DFT results

When tetragonal Co₂NiAl (#123) is calculated with DFT-r2SCAN, the lowest optical phonon frequency at Γ (imaginary shown as negative) is 182.7 cm-1. We ran DFT-r2SCAN on tetragonal Ti₂Cr (#139) ((001) plane strained biaxially by -1.5%) and found that its unit cell dimension a is 3.026 Å, its c-axis lattice parameter is 9.757 Å, its mass per unit volume is 5.493 g/cm^3, its average nearest-neighbor distance ⟨d_NN⟩ is 2.569 Å, its minimum distance from Cr to its nearest neighbors is 2.569 Å and its longest Cr–X distance (X = first-shell neighbor) is 2.569 Å.